Simulation summary

Compound & Space group & Functional & Absorption cross section per unit volume of a small sphere in water from 400 to 700 nm [μm²/μm³] & Absorption cross section per unit volume of a small sphere in water from 700 to 1350 nm [μm²/μm³] \\
\hline
Mg2RhAu3 & Pm & r2SCAN & 17 & 5.6 \\